Simulation summary

orthorhombic ordered Ta₀.₅Nb₀.₅Mo₄ [Cmmm, No. 65], biaxially strained by +2% in the (001) plane, cell otherwise fixed by BEEF-vdW (remark: doubtful) -> density of electronic states g(E) within roughly 0.2 eV on either side of the Fermi level 0.520 states/eV per atom